Formula  Symmetry  Theory  Result
Li2Sn3(P2O7)2  P-1  r2SCAN  principal component of the electric field gradient at the lithium site 0.13 ×10²¹ V/m²; Li-site field-gradient asymmetry parameter 0.92; Li quadrupolar coupling magnitude 0.126 MHz; frequency of the uppermost Li NQR line 0.071 MHz
triclinic C22H26F4I2N4O2  P-1, #2  r²SCAN+rVV10  principal component of the electric field gradient at the oxygen site -14.7 ×10²¹ V/m²; O-site field-gradient asymmetry parameter 0.38; O quadrupolar coupling magnitude 9.12 MHz; frequency of the uppermost O NQR line 2.66 MHz; principal component of the electric field gradient at the iodine site 121 ×10²¹ V/m²; I-site field-gradient asymmetry parameter 0.01
tetragonal intermetallic Rh4ZnIn3  P4/mmm, #123  r2SCAN  principal component of the electric field gradient at the zinc site 0.24 ×10²¹ V/m²; Zn-site field-gradient asymmetry parameter 0.00; Zn quadrupolar coupling magnitude 0.702 MHz; frequency of the uppermost Zn NQR line 0.211 MHz
trigonal intermetallic NbWMn4  P-3m1, #164  r2SCAN  principal component of the electric field gradient at the niobium site 4.27 ×10²¹ V/m²; Nb-site field-gradient asymmetry parameter 0.94; Nb quadrupolar coupling magnitude 33.0 MHz; frequency of the uppermost Nb NQR line 5.09 MHz; principal component of the electric field gradient at the tungsten site 10.1 ×10²¹ V/m²; W-site field-gradient asymmetry parameter 0.59
monoclinic Ba6Sn2N (barium tin nitride)  P21/c, #14  r2SCAN  principal component of the electric field gradient at the tin site -3.48 ×10²¹ V/m²; Sn-site field-gradient asymmetry parameter 0.95; principal component of the electric field gradient at the nitrogen site -0.096 ×10²¹ V/m²; N-site field-gradient asymmetry parameter 0.76; N quadrupolar coupling magnitude 0.048 MHz; frequency of the uppermost N NQR line 0.045 MHz
Pd9Au2Sb  P4/mmm  r2SCAN  principal component of the electric field gradient at the antimony site -4.34 ×10²¹ V/m²; Sb-site field-gradient asymmetry parameter 0.00; Sb quadrupolar coupling magnitude 57.0 MHz; frequency of the uppermost Sb NQR line 17.1 MHz
monoclinic Hf2TiS4 (hafnium titanium sulfide)  C2/m, #12  r2SCAN  principal component of the electric field gradient at the hafnium site -12.0 ×10²¹ V/m²; Hf-site field-gradient asymmetry parameter 0.09; Hf quadrupolar coupling magnitude 977 MHz; frequency of the uppermost Hf NQR line 209 MHz; principal component of the electric field gradient at the titanium site -2.76 ×10²¹ V/m²; Ti-site field-gradient asymmetry parameter 0.80
YHfNi  P4/nmm  r2SCAN  principal component of the electric field gradient at the yttrium site -1.90 ×10²¹ V/m²; Y-site field-gradient asymmetry parameter 0.00; principal component of the electric field gradient at the hafnium site 10.1 ×10²¹ V/m²; Hf-site field-gradient asymmetry parameter 0.00; Hf quadrupolar coupling magnitude 820 MHz; frequency of the uppermost Hf NQR line 176 MHz
triclinic KLi2SnF8 (potassium lithium tin fluoride)  P-1, #2  r2SCAN  principal component of the electric field gradient at the potassium site 1.81 ×10²¹ V/m²; K-site field-gradient asymmetry parameter 0.68; K quadrupolar coupling magnitude 2.64 MHz; frequency of the uppermost K NQR line 1.42 MHz; principal component of the electric field gradient at the lithium site 0.156 ×10²¹ V/m²; Li-site field-gradient asymmetry parameter 0.24
Cu4TeSe2S  I-4  r2SCAN  principal component of the electric field gradient at the sulfur site 1.54 ×10²¹ V/m²; S-site field-gradient asymmetry parameter 0.00; S quadrupolar coupling magnitude 2.58 MHz; frequency of the uppermost S NQR line 1.29 MHz
monoclinic K3TlLa2O6 (potassium thallium lanthanum oxide)  C2/m, #12  r2SCAN  principal component of the electric field gradient at the thallium site 7.69 ×10²¹ V/m²; Tl-site field-gradient asymmetry parameter 0.16; principal component of the electric field gradient at the lanthanum site 16.1 ×10²¹ V/m²; La-site field-gradient asymmetry parameter 0.01; La quadrupolar coupling magnitude 80.0 MHz; frequency of the uppermost La NQR line 17.1 MHz
monoclinic SnNbF7 (tin niobium fluoride)  P21/m, #11  r²SCAN+rVV10  principal component of the electric field gradient at the tin site -9.40 ×10²¹ V/m²; Sn-site field-gradient asymmetry parameter 0.45; principal component of the electric field gradient at the niobium site 5.61 ×10²¹ V/m²; Nb-site field-gradient asymmetry parameter 0.73; Nb quadrupolar coupling magnitude 43.4 MHz; frequency of the uppermost Nb NQR line 6.91 MHz
monoclinic CdAsSe2Cl  C2/m, #12  r²SCAN+rVV10  principal component of the electric field gradient at the arsenic site -14.0 ×10²¹ V/m²; As-site field-gradient asymmetry parameter 0.03; As quadrupolar coupling magnitude 106 MHz; frequency of the uppermost As NQR line 52.8 MHz; principal component of the electric field gradient at the chlorine site -7.65 ×10²¹ V/m²; Cl-site field-gradient asymmetry parameter 0.46
orthorhombic SrSbO2Cl  Cmcm, #63  r2SCAN  principal component of the electric field gradient at the strontium site 1.26 ×10²¹ V/m²; Sr-site field-gradient asymmetry parameter 0.02; Sr quadrupolar coupling magnitude 9.31 MHz; frequency of the uppermost Sr NQR line 1.55 MHz; principal component of the electric field gradient at the antimony site -30.8 ×10²¹ V/m²; Sb-site field-gradient asymmetry parameter 0.22
tetragonal intermetallic CrCo4Al5  P4/mmm, #123  r2SCAN  principal component of the electric field gradient at the chromium site 2.77 ×10²¹ V/m²; Cr-site field-gradient asymmetry parameter 0.00; Cr quadrupolar coupling magnitude 10.0 MHz; frequency of the uppermost Cr NQR line 5.02 MHz
trigonal AcUHfS6 (actinium uranium hafnium sulfide)  P-31c, #163  r²SCAN+rVV10  principal component of the electric field gradient at the sulfur site 1.56 ×10²¹ V/m²; S-site field-gradient asymmetry parameter 0.51; S quadrupolar coupling magnitude 2.61 MHz; frequency of the uppermost S NQR line 1.36 MHz
monoclinic Ca3HfZr2As6 (calcium hafnium zirconium arsenide)  C2/m, #12  r2SCAN  principal component of the electric field gradient at the hafnium site -5.06 ×10²¹ V/m²; Hf-site field-gradient asymmetry parameter 0.00; Hf quadrupolar coupling magnitude 413 MHz; frequency of the uppermost Hf NQR line 88.4 MHz; principal component of the electric field gradient at the zirconium site -1.98 ×10²¹ V/m²; Zr-site field-gradient asymmetry parameter 0.00
trigonal BaHf(PO4)2  P-3, #147  r2SCAN  principal component of the electric field gradient at the barium site 3.60 ×10²¹ V/m²; Ba-site field-gradient asymmetry parameter 0.00; Ba quadrupolar coupling magnitude 20.6 MHz; frequency of the uppermost Ba NQR line 10.3 MHz; principal component of the electric field gradient at the hafnium site -11.5 ×10²¹ V/m²; Hf-site field-gradient asymmetry parameter 0.00
monoclinic Yb(O2)F2  C2/m, #12  r²SCAN+rVV10  principal component of the electric field gradient at the oxygen site 20.7 ×10²¹ V/m²; O-site field-gradient asymmetry parameter 0.81; O quadrupolar coupling magnitude 12.8 MHz; frequency of the uppermost O NQR line 3.49 MHz; principal component of the electric field gradient at the fluorine site -3.29 ×10²¹ V/m²; F-site field-gradient asymmetry parameter 0.04
orthorhombic Pt5Zn2Si (platinum zinc silicide)  Pbam, #55  r2SCAN  principal component of the electric field gradient at the zinc site 2.94 ×10²¹ V/m²; Zn-site field-gradient asymmetry parameter 0.01; Zn quadrupolar coupling magnitude 8.68 MHz; frequency of the uppermost Zn NQR line 2.61 MHz; principal component of the electric field gradient at the silicon site 3.53 ×10²¹ V/m²; Si-site field-gradient asymmetry parameter 0.34
Sr3RhSb2  Pnma  r²SCAN+rVV10  principal component of the electric field gradient at the rhodium site 8.37 ×10²¹ V/m²; Rh-site field-gradient asymmetry parameter 0.39
Ca2Rh5SiB2  P4/mbm  r2SCAN  principal component of the electric field gradient at the boron site -0.09 ×10²¹ V/m²; B-site field-gradient asymmetry parameter 0.15; B quadrupolar coupling magnitude 0.089 MHz; frequency of the uppermost B NQR line 0.045 MHz
orthorhombic intermetallic Zr6MnFe  Amm2, #38  r2SCAN  principal component of the electric field gradient at the manganese site 5.24 ×10²¹ V/m²; Mn-site field-gradient asymmetry parameter 0.23; Mn quadrupolar coupling magnitude 41.9 MHz; frequency of the uppermost Mn NQR line 12.4 MHz; principal component of the electric field gradient at the iron site 4.37 ×10²¹ V/m²; Fe-site field-gradient asymmetry parameter 0.06
monoclinic AuTa2Se6 (gold tantalum selenide)  C2/m, #12  r²SCAN+rVV10  principal component of the electric field gradient at the tantalum site 11.4 ×10²¹ V/m²; Ta-site field-gradient asymmetry parameter 0.85; Ta quadrupolar coupling magnitude 876 MHz; frequency of the uppermost Ta NQR line 173 MHz
rhombohedral Zr2CTe  R3m, #160  r2SCAN  principal component of the electric field gradient at the carbon site 0.05 ×10²¹ V/m²; C-site field-gradient asymmetry parameter 0.00; principal component of the electric field gradient at the tellurium site 9.28 ×10²¹ V/m²; Te-site field-gradient asymmetry parameter 0.00
tetragonal intermetallic CaMg2Ni2  I4/mmm, #139  r2SCAN  principal component of the electric field gradient at the calcium site 2.24 ×10²¹ V/m²; Ca-site field-gradient asymmetry parameter 0.00; Ca quadrupolar coupling magnitude 2.21 MHz; frequency of the uppermost Ca NQR line 0.474 MHz; principal component of the electric field gradient at the magnesium site 0.08 ×10²¹ V/m²; Mg-site field-gradient asymmetry parameter 0.00
cubic Pb2MnTeO6  Fm-3m, #225  r²SCAN+U  principal component of the electric field gradient at the tellurium site 0.071 ×10²¹ V/m²; Te-site field-gradient asymmetry parameter 0.00; principal component of the electric field gradient at the oxygen site 10.1 ×10²¹ V/m²; O-site field-gradient asymmetry parameter 0.00; O quadrupolar coupling magnitude 6.24 MHz; frequency of the uppermost O NQR line 1.87 MHz
tetragonal La2IrPdP2O2  P-4m2, #115  r2SCAN  principal component of the electric field gradient at the lanthanum site 5.98 ×10²¹ V/m²; La-site field-gradient asymmetry parameter 0.34; La quadrupolar coupling magnitude 29.8 MHz; frequency of the uppermost La NQR line 6.31 MHz; principal component of the electric field gradient at the phosphorus site -1.90 ×10²¹ V/m²; P-site field-gradient asymmetry parameter 0.77
monoclinic BaGdF5 (barium gadolinium fluoride)  C2/c, #15  r2SCAN  principal component of the electric field gradient at the barium site 5.81 ×10²¹ V/m²; Ba-site field-gradient asymmetry parameter 0.71; Ba quadrupolar coupling magnitude 33.2 MHz; frequency of the uppermost Ba NQR line 17.9 MHz; principal component of the electric field gradient at the gadolinium site 9.98 ×10²¹ V/m²; Gd-site field-gradient asymmetry parameter 0.69
trigonal RbLaMgBr6 (rubidium lanthanum magnesium bromide)  P-31c, #163  r²SCAN+rVV10  principal component of the electric field gradient at the bromine site -8.32 ×10²¹ V/m²; Br-site field-gradient asymmetry parameter 0.73; Br quadrupolar coupling magnitude 62.1 MHz; frequency of the uppermost Br NQR line 33.7 MHz
triclinic C6H6CdINO3  P-1, #2  r²SCAN+rVV10  principal component of the electric field gradient at the iodine site -16.7 ×10²¹ V/m²; I-site field-gradient asymmetry parameter 0.69; I quadrupolar coupling magnitude 278 MHz; frequency of the uppermost I NQR line 77.3 MHz
hexagonal intermetallic Cu2TiSn  P63/mmc, #194  r2SCAN  principal component of the electric field gradient at the copper site -1.80 ×10²¹ V/m²; Cu-site field-gradient asymmetry parameter 0.00; Cu quadrupolar coupling magnitude 9.55 MHz; frequency of the uppermost Cu NQR line 4.78 MHz; principal component of the electric field gradient at the titanium site 0.11 ×10²¹ V/m²; Ti-site field-gradient asymmetry parameter 0.00